Simulation summary

[r²SCAN+rVV10] Si(111) terminated with one Cl per outermost Si atom, etch step H(g) → H (on its neighbour Si), with none of the surface's bonds parted (the first reaction of H• near the Si-Si back bond of (*Si)3SiCl), surface area of 1.15 nm² per cell: zero-point vibrational energy correction to the adsorption energy before reaction = 0.03 eV, zero-point energy correction to the reaction energy, from separated reactants to product = 0.13 eV
[r²SCAN+rVV10] stepped (000-1) surface of 4H-SiC (bilayer step height), all other surface sites capped by H, reaction AlCl3(g) → AlCl2* + Cl* (dissociative adsorption; AlCl2 goes to the C atom and Cl to the Si atom) at an atom of a step's edge and the lower terrace's nearest (bare Si and bare C), A = 2.62 nm² per surface cell: ΔE_ZPE of adsorption, prior to reaction = 0.06 eV